[r2SCAN] rhodium aluminide (space group Pm-3m), one S atom captured by the Rh monovacancy, S next to 8 Al and 5 Rh: vibrational energy ħω of S in the fixed host (lowest of three modes) = 21 meV, vibrational energy ħω of S in the fixed host (middle of three modes) = 21 meV, vibrational energy ħω of S in the fixed host (highest of three modes) = 22 meV